At the PBE+D3(BJ) level, an ultrathin sheet of Tl2PbGeTe2 [R3m] (1-layer-thick film) shows a density of states within about 0.2 eV of the Fermi level of 0.062 states/eV per atom.
According to PBE, a (110) slab of ZnRuB4 [Pmm2] (film thickness 7.3 Å) has a density of states within about 0.2 eV of the Fermi level of 0.267 states/eV per atom.
According to PBE, GaCuSSe [P3m1] has a density of states within about 0.2 eV of the Fermi level of 0.240 states/eV per atom and a mean Fermi velocity of 2.399 10⁵ m/s.
At the PBEsol level, TiNbO4 [Cmmm] shows a density of states within about 0.2 eV of the Fermi level of 0.566 states/eV per atom.
According to PBE+D3(BJ), a (111) slab of alpha′-InAg3 [Pm-3m] (film thickness 7.3 Å) has a density of states within about 0.2 eV of the Fermi level of 0.441 states/eV per atom.
At the PBEsol level, AgAu2 [Immm] shows a density of states within about 0.2 eV of the Fermi level of 0.261 states/eV per atom and a mean Fermi velocity of 12.15 10⁵ m/s.
According to PBE, a (10-10) slab of In5Mg [P-62m] (film thickness 5.0 Å) (remark: doubtful: the k-mesh, or the interpolation on it, may be too coarse) has a density of states within about 0.2 eV of the Fermi level of 0.729 states/eV per atom.
According to PBE, the (110) surface of CsCl-type MgPd [Pm-3m] (11.3 Å film) has a density of states within about 0.2 eV of the Fermi level of 0.408 states/eV per atom.
At the r2SCAN level, a (11-20) slab of Al3Cu4 [R-3m] (film thickness 6.7 Å) shows a density of states within about 0.2 eV of the Fermi level of 0.314 states/eV per atom.
At the PBE level, the (10-10) surface of TaN [P-62m] (12.0 Å film) shows a density of states within about 0.2 eV of the Fermi level of 0.337 states/eV per atom.
At the r2SCAN level, the (001) surface of MoFe2B4 [Immm] (12.5 Å film) shows a density of states within about 0.2 eV of the Fermi level of 0.360 states/eV per atom, a spin polarisation near the Fermi level of -40.93 % and a largest spin moment on one atom of 2.118 μB.
According to PBE, NiCoB2 [Amm2] has a density of states within about 0.2 eV of the Fermi level of 0.518 states/eV per atom and a mean Fermi velocity of 3.336 10⁵ m/s.
At the PBE level, AgCuAl2 [P4mm] shows a density of states within about 0.2 eV of the Fermi level of 0.362 states/eV per atom.
According to PBE, a (111) slab of L12-ordered PtFe3 (film thickness 8.6 Å) has a density of states within about 0.2 eV of the Fermi level of 1.197 states/eV per atom, a spin polarisation near the Fermi level of -77.98 % and a largest spin moment on one atom of 2.905 μB.
According to WC, a (110) film of ScNbGa2 (about 8 Å thick, with Ta for the outermost Nb) has a density of states within about 0.2 eV of the Fermi level of 0.748 states/eV per atom.
According to r2SCAN, a (001) slab of VInO3 [Pnma] (film thickness 10.4 Å) has a density of states within about 0.2 eV of the Fermi level of 0.282 states/eV per atom, a spin polarisation near the Fermi level of 100 % and a largest spin moment on one atom of 1.280 μB.
According to PBEsol, a (100) slab of rammelsbergite (NiAs2) [Pnnm] (film thickness 9.3 Å) (remark: doubtful) has a density of states within about 0.2 eV of the Fermi level of 0.300 states/eV per atom.
At the LDA level, a (001) thin film of CuNi (approximately 8 Å thick, {311} in cubic notation) shows a density of states within about 0.2 eV of the Fermi level of 1.228 states/eV per atom.
At the PBEsol level, a (100) film of NiSi (about 8 Å thick, with Ge for the outermost Si) shows a density of states within about 0.2 eV of the Fermi level of 0.561 states/eV per atom.
At the PBE level, a (100) slab of PdCo6 [C2/m] (film thickness 4.2 Å) shows a density of states within about 0.2 eV of the Fermi level of 1.046 states/eV per atom, a spin polarisation near the Fermi level of -70.97 % and a largest spin moment on one atom of 1.949 μB.
According to LDA, CdI2-type PtSe2 has a density of states within about 0.2 eV of the Fermi level of 0.255 states/eV per atom.
According to LDA, a (001) slab of AlMg [Fd-3m] (film thickness 10.6 Å) (remark: doubtful) has a density of states within about 0.2 eV of the Fermi level of 0.458 states/eV per atom.
According to RPBE, a (10-10) slab of Sn2CuPt [P-3m1] (film thickness 10.6 Å) (remark: doubtful: the k-mesh, or the interpolation on it, may be too coarse) has a density of states within about 0.2 eV of the Fermi level of 0.465 states/eV per atom.
According to PBE, a (010) slab of Hf2SiSn [P2_1/m] (film thickness 7.8 Å) has a density of states within about 0.2 eV of the Fermi level of 0.531 states/eV per atom.